MACE-MPA-0 (machine-learned potential) gives MgScRh [P6̄2m] an elastic stiffness coefficient c44 of 47.76 GPa, a ν_VRH of 0.367, a speed of sound (longitudinal, polycrystalline) of 4.921 km/s, an isotropic aggregate VS of 2.257 km/s and an elastic Debye temperature θD of 286.4 K.